Calculations on Li2MnNb2O5 [R3m] with r2SCAN+U yield a net magnetization μ₀M with unconstrained spin directions of 0.00 T and a net moment per magnetic atom from an unconstrained noncollinear calculation of 0.00 μ_B.
With r²SCAN, we obtain for orthorhombic BaYGaTe₄ [Pnma] a crystallographic density D_x of 4.74 g/cm3 and a cohesive energy (E_coh) of 3.92 eV/atom.